DFT results

formula	symmetry	system	theory	remark	total energy minus that of the P-3m1 configuration in which 33% of pairs are unlike [meV per atom]
trigonal Pb2GeSe3	P-3m1, trigonal	P-3m1-type order, 17% pairs of dissimilar atoms	revPBE	doubtful: it includes the strain energy of another functional's geometry	2.779